Simulation summary

1. low-density amorphous structure of InGaZnO4 at 5.24 grams per cubic centimetre, O atom (bonded to 2 In and 1 Ga at 1.84 to 2.25 Å), defect-free, quenched sample 2: HSE06 on r2SCAN geometries (remark: such values missed their lab check; a learned potential made the glass) quadrupole coupling C_Q of ¹⁷O 4.24 MHz
2. amorphous In-Ga-Zn-O (In:Ga:Zn = 3:1:1), O atom (bonded to 1 In and 2 Ga at 1.81 to 2.11 Å), defect-free, quenched sample 3: LAK on r2SCAN geometries (remark: such values missed their lab check; a learned potential made the glass) quadrupole coupling C_Q of ¹⁷O 4.56 MHz
3. amorphous In-Ga-Zn oxide (In:Ga:Zn = 2:2:1), O atom (bonded to 1 In and 2 Ga; 2.87 Å from the defect) at interstitial H (charge -1; as a hydroxyl; nearest metals Zn at 2.4 Å, In at 2.7 Å, In at 2.8 Å, Ga at 2.9 Å and In at 3.1 Å): r²SCAN (remark: such values missed their lab check; a learned potential made the glass; metals trap two of the electrons, and in HSE06 such forms are almost never as stable as charge +1; the sign means little, as η is near 1) quadrupole coupling C_Q of ¹⁷O 4.96 MHz, field-gradient asymmetry η 0.98
4. indium zinc oxide (amorphous, 2 In per 1 Zn), O atom (bonded to 3 In; 3.85 Å from the defect) at an O vacancy (charge 0; the missing O was bonded to 3 In; nearest metals In at 1.4 Å, In at 2.1 Å, In at 2.4 Å, In at 3.3 Å and In at 3.3 Å): LAK on r2SCAN geometries (remark: such values missed their lab check; a learned potential made the glass) quadrupole coupling C_Q of ¹⁷O 4.81 MHz
5. amorphous In-Ga-Zn-O (In:Ga:Zn = 1:1:4), O atom (bonded to 1 In and 3 Zn at 1.88 to 2.13 Å), defect-free, quenched sample 4: r²SCAN (remark: such values missed their lab check; a learned potential made the glass) quadrupole coupling C_Q of ¹⁷O -1.90 MHz, field-gradient asymmetry η 0.65
6. amorphous In-Ga-Zn-O (In:Ga:Zn = 1:3:6), O atom (bonded to 4 Zn at 1.93 to 2.13 Å), defect-free, quenched sample 2: r2SCAN with semicore states (remark: such values missed their lab check; a learned potential made the glass) quadrupole coupling C_Q of ¹⁷O 2.59 MHz
7. indium zinc oxide (amorphous, 1 In per 3 Zn), O atom (bonded to 2 In and 2 Zn; 3.01 Å from the defect) at an O vacancy (charge 0; the missing O was bonded to 2 In and 2 Zn; nearest metals In at 1.4 Å, Zn at 2.1 Å, In at 2.7 Å, Zn at 3.2 Å and Zn at 3.3 Å): LAK on r2SCAN geometries (remark: such values missed their lab check; a learned potential made the glass; includes a lasting rearrangement of the glass) quadrupole coupling C_Q of ¹⁷O 3.55 MHz
8. gallium zinc oxide (amorphous, 5 Ga per 1 Zn), O atom (bonded to 3 Ga; 2.96 Å from the defect) at interstitial H (charge +1; as a hydroxyl; nearest metals Ga at 2.4 Å, Ga at 2.6 Å, Ga at 2.6 Å, Ga at 2.8 Å and Ga at 3.4 Å): r²SCAN (remark: such values missed their lab check; a learned potential made the glass; includes a lasting rearrangement of the glass) quadrupole coupling C_Q of ¹⁷O 4.62 MHz, field-gradient asymmetry η 0.45